Calculated properties

Compound & System & Functional & Remark & Result \\
\hline
O_i near the a-ZrO$_{2}$/a-SiO$_{2}$ interface & 0.6 Å into the amorphous ZrO2 from interface 1, bonded to 2 O at charge +2, bonded to 2 Si + 1 Zr at charge -2, Fermi level at the VBM of amorphous ZrO2, against O2 molecules & HISS & one site in one model; its depth differs with its charge; not checked against measurements & defect formation energy E$_{f}$ for q = +2 -1.57 eV \\
cyclo[C(CH3)(SiI)CHCHCHCH] adsorbed on Si-terminated HfSi(210) (axes b < c < a) & - & r²SCAN+rVV10//rev-vdW-DF2 & the same calculation in rev-vdW-DF2 missed its lab check; some starts fell apart, so it may be short-lived & E$_{f}$ (vs. CH$_{4}$(g), SiH$_{4}$(g), HI(g), H$_{2}$(g)) 4.54 eV \\
atomic hydrogen bound to Ir(211) in the presence of 2.2 preadsorbed Cp ligands per nm² & 1.82 nm² cell & RPBE//rev-vdW-DF2 & the same calculation in rev-vdW-DF2 missed its lab check on clean surfaces & ΔE$_{form}$, H$_{2}$(g) reference -0.45 eV \\
F interstitial in an amorphous Ga-Zn mixed oxide (Ga:Zn = 1:1 by moles of metal) & at a site where it rests at charge -1 as a fluoride ion, with F bonded to Ga at 1.85 Å, Zn at 2.06 Å, Fermi level at the conduction band minimum, against ½F2 & HSE06 (relaxed in HSE06) & a learned potential made the glass; not checked against measurements; one site in one model & E^f (q = -1) -3.53 eV \\
SiH$_{2}$I adsorbed on Si-terminated IrSi(011) (axes b < a < c) with 8.3 I per nm² adsorbed beforehand & 1.57 nm² cell & r²SCAN+rVV10//rev-vdW-DF2 & the same calculation in rev-vdW-DF2 missed its lab check on clean surfaces; the layer rearranges into a higher form than its reference, and a lower one may exist; an adsorbed state may be short-lived & reaction energy to form it from the gases SiH$_{4}$, HI and H$_{2}$ -0.83 eV; change in adsorbate binding energy from the clean surface (positive = weakened, negative = strengthened) 2.06 eV \\
S_O near the a-HfO$_{2}$/monolayer MoS$_{2}$ interface & 0.9 Å into the amorphous HfO2 from interface 2, at a site bonded to 3 Hf, Fermi level at the VBM of monolayer MoS2, against orthorhombic S8 and O2 molecules & HSE06+D3(BJ) & one site in one model; a nearby site is lower; a lower state of another sort isn't counted; includes a wider rearrangement of the stack; not checked against measurements & defect formation energy E$_{f}$ for q = +2 -0.78 eV \\
atomic phosphorus adsorbed on RuAl(110) exposing both Al and Ru atoms & - & RPBE//rev-vdW-DF2 & the same calculation in rev-vdW-DF2 missed its lab check & formation energy ΔE$_{f}$ with respect to gaseous PH$_{3}$ and H$_{2}$ -1.62 eV \\
substitutional chlorine impurity (Cl_O) in an amorphous oxide of Ga and Zn in the atomic ratio 1:2 & mean over sites, Fermi level at the conduction band minimum, against ½Cl2 and ½O2 & r2SCAN & a learned potential made the glass; not checked against measurements; some of its traps are shallow in r2SCAN, and may ionise in a larger cell & E^f (q = -1) 2.70 eV \\
Cl_i defect in amorphous In-Ga-Zn oxide, cation ratio In:Ga:Zn = 1:2:1 & at a site where it rests at charge -1 as a chloride ion, with Cl bonded to Zn at 2.27 Å, Zn at 2.57 Å, Fermi level at the conduction band minimum, against ½Cl2 & HSE06 (relaxed in HSE06) & a learned potential made the glass; not checked against measurements; one site in one model & E^f (q = -1) -0.65 eV \\
Al on Si's site near the interface of Si3N4 on the polar faces of Al0.25Ga0.75N & 0.8 Å into the amorphous Si3N4 from interface 2, the N face, (000-1), of Al0.25Ga0.75N against Si3N4, at a site bonded to 4 N, Fermi level at the VBM of Al0.25Ga0.75N, against fcc Al and Si & r2SCAN & one site in one model; not checked against measurements & defect formation energy E$_{f}$ for q = -1 1.85 eV \\
COOH adsorbed on the Rh(211) surface precovered with 5.6 × 10^14 Cl atoms/cm² & 1.07 nm² cell & r²SCAN+rVV10//rev-vdW-DF2 & the same calculation in rev-vdW-DF2 missed its lab check on clean surfaces; the layer rearranges into a higher form than its reference, and a lower one may exist; the slab's lower magnetic state isn't used & reaction energy to form it from the gases H$_{2}$O, CH$_{4}$ and H$_{2}$ 1.75 eV; change in adsorbate binding energy from the clean surface (positive = weakened, negative = strengthened) 0.70 eV \\
CH$_{3}$CCH$_{2}$N(CH$_{3}$)CH$_{3}$* on Al-terminated Ni$_{2}$Al$_{3}$(10$\bar{1}$1) & - & rev-vdW-DF2 & this method missed its lab check & reaction energy to form it from the gases CH$_{4}$, NH$_{3}$ and H$_{2}$ 3.03 eV \\
Hf(HN(CH3)2)(N(CH3)2)(NH2) adsorbed on Hf/N-terminated HfN(100) & - & RPBE//rev-vdW-DF2 & the same calculation in rev-vdW-DF2 missed its lab check & formation energy relative to Hf(s), CH$_{4}$(g), NH$_{3}$(g) and H$_{2}$(g) 2.95 eV \\
CHNH$_{2}$* on Al-terminated NiAl(100) & - & rev-vdW-DF2 & this method missed its lab check & reaction energy to form it from the gases CH$_{4}$, NH$_{3}$ and H$_{2}$ 0.25 eV \\
RhCl adsorbed on the Al(CH$_{3}$)-precovered (6.9 nm⁻²), Al/Rh-terminated RhAl(110) surface & 1.01 nm² cell & r²SCAN+rVV10//rev-vdW-DF2 & the same calculation in rev-vdW-DF2 missed its lab check on clean surfaces; an adsorbed state may be short-lived & formation energy relative to Rh(s), HCl(g) and H$_{2}$(g) -2.18 eV; change in adsorbate binding energy from the clean surface (positive = weakened, negative = strengthened) -1.94 eV \\
SiI$_{2}$CH$_{3}$* on Si-terminated Mo$_{5}$Si$_{3}$(110) & - & RPBE//rev-vdW-DF2 & the same calculation in rev-vdW-DF2 missed its lab check; some starts fell apart, so it may be short-lived & E$_{f}$ (vs. CH$_{4}$(g), SiH$_{4}$(g), HI(g), H$_{2}$(g)) -1.10 eV \\
Sb on Si's site near the interface of SiO2 on Si(001) (model 3) & 1.2 Å into the amorphous SiO2 from interface 2, at a site bonded to 4 O, Fermi level at the VBM of Si, against rhombohedral Sb and Si & HSE06 & one site in one model; includes a wider rearrangement of the stack; not checked against measurements & defect formation energy E$_{f}$ for q = -1 6.16 eV \\
As vacancy near the interface of Al$_{2}$O$_{3}$ on As-terminated GaAs(001) & 0.7 Å into the GaAs from interface 1, the upper As-terminated (001) face of GaAs against Al2O3, at a site bonded to 2 Al + 2 Ga, Fermi level at the VBM of GaAs, against grey As & r2SCAN & one site in one model; the defect moves or rebonds away from this site; includes a wider rearrangement of the stack; not checked against measurements & defect formation energy E$_{f}$ for q = +1 3.13 eV; defect formation energy E$_{f}$ for q = 0 2.91 eV \\
Ni(CO) adsorbed on Ni-terminated δ-Ni2Si(100) (axes b < a < c) precovered with 5.7 CO per nm² & 1.05 nm² cell & RPBE//rev-vdW-DF2 & the same calculation in rev-vdW-DF2 missed its lab check on clean surfaces & formation energy relative to Ni(s), CH$_{4}$(g), H$_{2}$O(g) and H$_{2}$(g) 1.41 eV; change in adsorbate binding energy from the clean surface (positive = weakened, negative = strengthened) 0.30 eV \\
SiH$_{3}$SiH$_{2}$SiH$_{2}$/Si-terminated NiSi$_{2}$(111) with an Cl precoverage of 8.7 nm⁻² & 1.15 nm² cell & RPBE//rev-vdW-DF2 & the same calculation in rev-vdW-DF2 missed its lab check on clean surfaces; the surface itself rearranges; the layer rearranges into a higher form than its reference, and a lower one may exist & formation energy ΔE$_{f}$ with respect to gaseous SiH$_{4}$ and H$_{2}$ 2.07 eV \\
SiH$_{2}$CH$_{3}$/Pt(111) adsorption system & - & optB88-vdW//rev-vdW-DF2 & the same calculation in rev-vdW-DF2 missed its lab check & reaction energy to form it from the gases CH$_{4}$, SiH$_{4}$ and H$_{2}$ -1.17 eV \\
O_i defect in amorphous In-Ga-Zn oxide, cation ratio In:Ga:Zn = 1:1:2 & at a site where it rests at charge 0 as a peroxide ion, with O bonded to Ga at 1.93 Å, Zn at 2.04 Å, and O bonded to Ga at 1.89 Å, Zn at 1.97 Å, Fermi level at the conduction band minimum, against ½O2 & HISS & a learned potential made the glass; not checked against measurements, and a related check on crystals missed; a single hole may be bound too weakly; one site in one model & E^f (q = -1) -0.34 eV \\
H_i near the a-ZrO$_{2}$/a-Al$_{2}$O$_{3}$ interface & 1.4 Å into the amorphous Al2O3 from interface 2, bonded to 1 O at charge +1, bonded to 1 Zr at charge -1, Fermi level at the VBM of amorphous ZrO2, against H2 molecules & HISS & one site in one model; includes a wider rearrangement of the stack; its depth differs with its charge; not checked against measurements & defect formation energy E$_{f}$ for q = +1 -4.17 eV \\
Co/Si-terminated CoSi$_{2}$(110) with adsorbed Co(CH$_{2}$CHCH) & - & optB88-vdW//rev-vdW-DF2 & the same calculation in rev-vdW-DF2 missed its lab check; some starts fell apart, so it may be short-lived & formation energy relative to Co(s), CH$_{4}$(g) and H$_{2}$(g) 1.89 eV \\
Ti(CH3)Cp adsorbed on Si/Ti-terminated C54-TiSi2(131) (axes a < b < c) & - & r²SCAN+rVV10//rev-vdW-DF2 & the same calculation in rev-vdW-DF2 missed its lab check & formation energy relative to Ti(s), CH$_{4}$(g) and H$_{2}$(g) 3.39 eV \\
interstitial O near the interfaces of the Si(001)/SiO$_{2}$/HfO$_{2}$ stack & 0.8 Å into the Si from interface 1, the upper (001) face of Si against SiO2, bonded to 2 Si at charge 0, bonded to 2 Si at charge -2, Fermi level at the VBM of Si, against O2 molecules & HISS & one site in one model; the defect moves or rebonds away from this site; not converged with the cell's size; not checked against measurements & defect formation energy E$_{f}$ for q = 0 -4.07 eV \\
Zn substituting for Al near the a-Al$_{2}$O$_{3}$/a-In$_{3}$GaZn$_{2}$O$_{8}$ interface & 1.3 Å into the amorphous Al2O3 from interface 1, at a site bonded to 4 O, Fermi level at the VBM of amorphous In3GaZn2O8, against hcp Zn and fcc Al & HISS & one site in one model; includes a wider rearrangement of the stack; a hybrid's energy for a metal is a doubtful reference; not checked against measurements & defect formation energy E$_{f}$ for q = +1 4.39 eV \\
O_i near the a-HfO$_{2}$/a-Al$_{2}$O$_{3}$ interface & 3.1 Å into the amorphous HfO2 from interface 1, bonded to 2 Hf + 1 O at charge +2, bonded to 3 Hf at charge -2, Fermi level at the VBM of amorphous HfO2, against O2 molecules & HSE06 & one site in one model; not checked against measurements & defect formation energy E$_{f}$ for q = +1 0.15 eV \\
COOH(ads) on Ru(10$\bar{1}$5) at a preadsorbed p-cymene coverage of 0.6 nm⁻² & 1.69 nm² cell, cymene: p-cymene & r²SCAN+rVV10//rev-vdW-DF2 & the same calculation in rev-vdW-DF2 missed its lab check on clean surfaces; the search may have missed a lower arrangement of the layer & reaction energy to form it from the gases H$_{2}$O, CH$_{4}$ and H$_{2}$ 0.80 eV \\
Al(iPr-amd) adsorbed on Al/Cu-terminated θ-CuAl2(101) & iPr-amd: N,N'-diisopropylacetamidinate & rev-vdW-DF2 & this method missed its lab check & formation energy relative to Al(s), CH$_{4}$(g), NH$_{3}$(g) and H$_{2}$(g) 5.00 eV \\
an O vacancy near the interface of amorphous La2O3 on amorphous HfO2 & 0.4 Å into the amorphous La2O3 from interface 2, at a site bonded to 1 Hf + 3 La, Fermi level at the VBM of amorphous La2O3, against O2 molecules & HSE06 & one site in one model; the defect moves or rebonds away from this site; a lower structure may be missing; not checked against measurements & defect formation energy E$_{f}$ for q = +2 -0.71 eV \\
interstitial O near the interface of amorphous HfO2 on amorphous InGaZn4O7 & 1.0 Å into the amorphous InGaZn4O7 from interface 2, bonded to 2 O at charge +2, bonded to 2 Hf + 1 Zn at charge -2, Fermi level at the VBM of amorphous InGaZn4O7, against O2 molecules & HSE06 & one site in one model; not converged with the cell's size; its depth differs with its charge; not checked against measurements & defect formation energy E$_{f}$ for q = -1 3.35 eV \\